When Si5C4Ge (I-4) is calculated with DFT (PBE), the ΔEf is 0.03 eV per atom.
When Cu2CdSnO4 (C2/m) is calculated with r2SCAN meta-GGA, the ΔEf is -1.20 eV per atom.
When GaAlP2 (Cm) is calculated with PW91 (remark: doubtful: it includes the strain energy of another functional's geometry), the ΔEf is -0.55 eV per atom.
We ran r2SCAN meta-GGA on Li2TaNbO6 (Pmm2) (remark: doubtful: it includes the strain energy of another functional's geometry) and found that its ΔEf is -2.83 eV per atom.
When PbSnSSe (Pm) is calculated with rev-vdW-DF2, the ΔEf is -0.56 eV per atom.
When Hf2WNb2N5 (Immm) is calculated with LAK (remark: doubtful: it includes the strain energy of another functional's geometry), the ΔEf is -1.05 eV per atom.
We ran DFT (PBE) on Sb2AlAs3 (P3m1) and found that its ΔEf is -0.02 eV per atom.
We ran PET-MAD-S 1.6 (machine-learned potential) on LaPd2Sb2 (P4/nmm) and found that its ΔEf is -0.95 eV per atom.
When Sr2AlNbO6 (P4/mmm) is calculated with DFT (PBE), the ΔEf is -2.97 eV per atom.
When SnSiC2 (P63mc) is calculated with DFT (PBE), the ΔEf is 0.41 eV per atom.
We ran SevenNet-l3i5 (machine-learned potential) on ScTaO4 (I-4m2) and found that its ΔEf is -3.18 eV per atom.
When Hg2AsI (R3m) is calculated with SevenNet-0 (machine-learned potential), the ΔEf is -0.16 eV per atom.
We ran rSCAN on V2CGe (P63/mmc) and found that its ΔEf is -0.57 eV per atom.
When Sc2BiO4I (P4/mmm) is calculated with DFT (PBEsol), the ΔEf is -2.38 eV per atom.
When Ce2RuFeSi2 (P-4m2) is calculated with PET-OMat-S (machine-learned potential), the ΔEf is -0.66 eV per atom.
When GaAl2AsSb2 (Imm2) is calculated with DFT (PBE) (remark: doubtful: it includes the strain energy of another functional's geometry), the ΔEf is -0.23 eV per atom.
We ran PET-OMat-S (machine-learned potential) on K2Se5 (P2_12_12_1) (remark: doubtful: it relaxed to a cell whose proportions differ from the given one's by over 8%) and found that its ΔEf is -0.58 eV per atom.
We ran DFT (PBE) on PdAu2InSn (P3m1) and found that its ΔEf is -0.22 eV per atom.
When Ba2ZrRuO6 (Fm-3m) is calculated with SevenNet-l3i5 (machine-learned potential), the ΔEf is -2.50 eV per atom.
When Co2NiGe6 (P-3m1) is calculated with MS2 (remark: doubtful: it includes the strain energy of another functional's geometry), the ΔEf is -0.21 eV per atom.
We ran DFT (PBE) on ErMn4Al8 (I4/mmm) and found that its ΔEf is -0.35 eV per atom.
When Mg2HgSTe2 (P3m1) is calculated with r2SCAN meta-GGA, the ΔEf is -0.84 eV per atom.
We ran PBEsol+D3(BJ) on InGaSeTe (Cm) (remark: doubtful: it includes the strain energy of another functional's geometry) and found that its ΔEf is -0.30 eV per atom.
We ran DFT (PBE) on Al5PAs4 (R3m) and found that its ΔEf is -0.51 eV per atom.